| formula | symmetry | method | calculated minimum vertical gap between the valence and conduction bands [eV] |
|---|---|---|---|
| sulvanite Cu3VS4 | P-43m | RPBE | 1.26 |